Simulation summary

ThGa₂ in I4₁/amd by r2SCAN meta-GGA => net magnetization 0.00 Bohr magnetons per atom
NdSI in R3̄m by r2SCAN+rVV10 => incompressibility 25 GPa